Computed values

Formula & Theory & Mean wavenumber of the polar vibrational modes [cm^-1] \\
\hline
LiNbO3-type FeScO3 & derived from displacements and Berry phases for the dielectric response (r²SCAN+U) & 319 \\